{"compound": "gas-phase ion-pair formation e⁻ + SiF3(SMe) → SiF3⁻ + SMe⁺ + e⁻", "method": "ωB97M-V//ωB97X-D3(BJ)", "remark": "not checked against measurements", "minimum energy thermochemically required for the reaction at 0 K [eV]": 10.71}